Within r2SCAN+rVV10, a neutral Si vacancy (site 2 of 3) in Pt3CoCa2Si4 (P-4m2, #115) (30 atoms/cell) is found to have a density of states within about 0.4 eV of the Fermi energy of 0.457 states/eV per atom, a degree of spin polarisation around E_F of 3.10 % and a largest atomic spin magnetic moment of 1.103 μ_B. Within r2SCAN, an In atom occupying a Ga lattice site (site 2 of 2) in Ga3ZnTi12 (P4/mmm, #123) (1/6 substitution) is found to have a density of states within about 0.4 eV of the Fermi energy of 1.088 states/eV per atom. Ru6NbTa3 (Amm2, #38) was studied in r2SCAN, where its density of states within about 0.4 eV of the Fermi energy equals 0.622 states/eV per atom and its alloy formation enthalpy from the I4/mmm parent compounds Ta2Ru3 and Nb2Ru3 equals -0.095 meV atom⁻¹. Within OFR2, Ni2Cu3Ti (R3m, #160) is found to have a density of states within about 0.4 eV of the Fermi energy of 0.654 states/eV per atom and an alloy formation enthalpy from the F-43m parent compounds TiCu5 and TiNi5 of 11.70 meV atom⁻¹. Within HSE06, a N atom occupying an O lattice site (next to 2 Sc and 2 Y) in Sc2YO4 (Cmcm, #63) (1/24 substitution) is found to have a density of states within about 0.4 eV of the Fermi energy of 0.102 states/eV per atom. Within WC, Li8Rh4AlGa3 (P-43m) is found to have a density of states within about 0.4 eV of the Fermi energy of 0.307 states/eV per atom. Ti4P5 (I4/m) was studied in HSE06, where its density of states within about 0.4 eV of the Fermi energy equals 0.277 states/eV per atom. Within PBEsol, an Au atom occupying a Cu lattice site in CuBa2HgO4 (P4/mmm, #123) (1/4 substitution) is found to have a density of states within about 0.4 eV of the Fermi energy of 0.106 states/eV per atom. ZnSc3O (Pm-3m, #221) was studied in PBEsol, where its density of states within about 0.4 eV of the Fermi energy equals 0.490 states/eV per atom. Within PBEsol, a neutral Ge vacancy (9-fold site) in Pd6BaGe4 (P-6m2, #187) (33 atoms/cell) is found to have a density of states within about 0.4 eV of the Fermi energy of 0.429 states/eV per atom. Neutral Mo on the W site in Ru3Mo2W (P-6m2, #187) (54 atoms/cell) was studied in vdW-DF2, where its density of states within about 0.4 eV of the Fermi energy equals 0.931 states/eV per atom. WNb2Se4S2 (Cm, #8) was studied in GFN1-xTB (tight binding), where its density of states within about 0.4 eV of the Fermi energy equals 0.677 states/eV per atom. Within HSE06, a Co atom occupying a Pd lattice site in B19 PdTi (Pmma, #51) (12.5% Co substitution) (remark: doubtful: the cells may differ in a second way, such as a distortion that only some of them made, so their differences needn't come from the stated change) is found to have a density of states within about 0.4 eV of the Fermi energy of 0.663 states/eV per atom. Within HSE06, a Cd atom occupying a Sn lattice site in Sn2FeNb6 (P31m, #157) (1/6 substitution) is found to have a density of states within about 0.4 eV of the Fermi energy of 0.557 states/eV per atom. Within PBEsol, AgBa2 (Pnma, #62) is found to have a density of states within about 0.4 eV of the Fermi energy of 1.139 states/eV per atom. antiperovskite AlCo3C was studied in optPBE-vdW, where its density of states within about 0.4 eV of the Fermi energy equals 0.710 states/eV per atom. A neutral Zr-on-Y antisite in Y4ZrN5 (I4/m) (30-atom cell) was studied in optB88-vdW, where its density of states within about 0.4 eV of the Fermi energy equals 0.184 states/eV per atom. Within HISS, a neutral Pt vacancy (12-fold site) in Pt5InGe (P4/mmm) (28-atom cell) is found to have a density of states within about 0.4 eV of the Fermi energy of 0.279 states/eV per atom. A Hf atom occupying a Sc lattice site in MnScAsO (P4/nmm, #129) (1/8 substitution) was studied in HSE06, where its density of states within about 0.4 eV of the Fermi energy equals 0.261 states/eV per atom, its degree of spin polarisation around E_F equals 16.44 % and its largest atomic spin magnetic moment equals 3.668 μ_B. A neutral Te vacancy (site 2 of 2) in Pt4SSe5Te2 (Pm, #6) (24 atoms/cell) was studied in r2SCAN+D3(BJ), where its density of states within about 0.4 eV of the Fermi energy equals 0.309 states/eV per atom. An Ag atom occupying a Pt lattice site in PtMg4Si2 (R-3m, #166) (1/4 substitution) was studied in PBEsol, where its density of states within about 0.4 eV of the Fermi energy equals 0.330 states/eV per atom. Within optB88-vdW, a Pt atom occupying an Ir lattice site in IrNbTa2 (P4_2/mmc, #131) (1/8 substitution) is found to have a density of states within about 0.4 eV of the Fermi energy of 0.692 states/eV per atom. AlNb2Ta (P4/mmm, #123) was studied in OFR2, where its density of states within about 0.4 eV of the Fermi energy equals 0.705 states/eV per atom. Within LDA, a B atom occupying a N lattice site (site 2 of 2) in AuTi4N3 (P6_3/mmc, #194) (16.7% B substitution) is found to have a density of states within about 0.4 eV of the Fermi energy of 0.504 states/eV per atom.